DFT results

[DFT-PBEsol] Sc3IrGa2Al3, (10-10) film, about 12 Å thick (on the ordered crystal's own axes): lattice constant a = 4.090 Å, lattice constant b = 6.625 Å, mean distance to the nearest neighbour = 2.628 Å, height between the outermost atoms = 10.24 Å
[DFT-PBEsol] Pt3PdNi4 (P4mm, No. 99): lattice constant a = 2.682 Å, lattice constant c = 14.21 Å